Computed values

Formula & Symmetry & Functional & Result \\
\hline
monoclinic C$_{9}$H$_{4}$MnN$_{2}$O$_{4}$ & P2$_{1}$/c & r²SCAN+rVV10 & calculated smallest valence-to-conduction band separation at the same k-point 2.37 eV \\
C6H6AgClO4 & Cmcm & HSE06 hybrid DFT & calculated smallest valence-to-conduction band separation at the same k-point 4.47 eV; calculated E$_{gap}$ with SO coupling 4.28 eV \\
monoclinic Tl$_{2}$AuF$_{8}$ & C2/m & HSE06 hybrid DFT & calculated smallest valence-to-conduction band separation at the same k-point 1.36 eV \\
triclinic RbCo(SO$_{4}$)$_{2}$ & P$\bar{1}$ & HSE06 hybrid DFT & calculated smallest valence-to-conduction band separation at the same k-point 2.73 eV \\